Computed values

When SiH2* on Si-terminated IrSi(011) (b < a < c) at a preadsorbed F coverage of 10.2 nm⁻² (periodic surface cell of 1.57 square nanometres) is calculated with rev-vdW-DF2 (remark: the surface itself rearranges; the layer rearranges into a lower form than its reference; the layer has a lower arrangement that the search missed; the search may have missed a lower arrangement of the layer; may include a further rebuilding of the surface), the minimum bond length from adsorbed-species silicon to surface iridium is 2.38 angstrom and the Si–H bond length in the adsorbate is 1.49 angstrom.